Simulation summary

Formula; Case; Functional; Remark; Result
magnesium aluminium hydride; 2D sheet, +1.5% in-plane biaxial strain; r²SCAN; -; "thickness excluding van der Waals radii 6.668 Å; shortest Al nearest-neighbour distance 1.574 Å; maximum first-shell Al–neighbour separation r_max 1.629 Å"
carbon; 2D sheet, uniaxially strained in-plane by +2%, normal to a shortest lattice vector, remaining dimensions unchanged; GGA-PBEsol; -; thickness excluding van der Waals radii 0.000 Å
CaH2O2; sheet, +0.75% biaxial strain in its plane; GGA-PBE; -; "thickness excluding van der Waals radii 4.198 Å; shortest O nearest-neighbour distance 0.969 Å; maximum first-shell O–neighbour separation r_max 0.969 Å"
sodium hexachloroniobate(V); 2D sheet, -1.5% in-plane biaxial strain; GGA-PBEsol; doubtful; "thickness excluding van der Waals radii 9.350 Å; shortest Na nearest-neighbour distance 2.785 Å; maximum first-shell Na–neighbour separation r_max 2.899 Å"
Mg₂H₂O₃; 2D sheet, +0.75% in-plane biaxial strain; GGA-PBEsol; -; "thickness excluding van der Waals radii 6.426 Å; shortest O nearest-neighbour distance 0.968 Å; maximum first-shell O–neighbour separation r_max 2.155 Å"
aurous bromide; 2D sheet, uniaxially strained in-plane by +6%, normal to a shortest lattice vector, remaining dimensions unchanged; GGA-PBEsol; -; thickness excluding van der Waals radii 3.944 Å
niobium(IV) oxide; 2D sheet, uniaxially strained by +0.8% along a shortest lattice vector; GGA-PBEsol; -; thickness excluding van der Waals radii 2.338 Å
CaH4MgO4; sheet, on the lattice of CaH4CdO4; GGA-PBE; -; "thickness excluding van der Waals radii 4.025 Å; mean distance between the magnesium site and the 6 closest atoms 2.226 Å"
Fe₂PCl; 2D sheet, +1% uniaxial strain along the shortest lattice vector, other dimensions fixed; GGA-PBEsol; -; "thickness excluding van der Waals radii 3.133 Å; maximum first-shell Fe–neighbour separation r_max 2.425 Å"
H₂MnO₂; 2D sheet, +2% in-plane biaxial strain; GGA-PBEsol; -; "thickness excluding van der Waals radii 4.007 Å; shortest Mn nearest-neighbour distance 2.192 Å; maximum first-shell Mn–neighbour separation r_max 2.192 Å"
HSnPS₃; 2D sheet; GGA-PBEsol; -; "thickness excluding van der Waals radii 5.330 Å; lattice parameter along the a axis 4.516 Å; lattice constant b 8.813 Å; average distance from the S site to its first coordination shell 2.036 Å"
titanium(IV) telluride; 2D sheet; GGA-PBEsol; -; "thickness excluding van der Waals radii 3.504 Å; lattice parameter along the a axis 3.656 Å; mean distance between the titanium site and the 6 closest atoms 2.743 Å"
ordered AlSe₀.₅S₀.₅; 2D sheet; GGA-PBEsol; -; "thickness excluding van der Waals radii 4.837 Å; lattice parameter along the a axis 3.629 Å; mean distance between the aluminum site and the 4 closest atoms 2.431 Å"
antimony sulfide bromide; 2D sheet, in the NiSBr lattice; LDA; doubtful; thickness excluding van der Waals radii 8.091 Å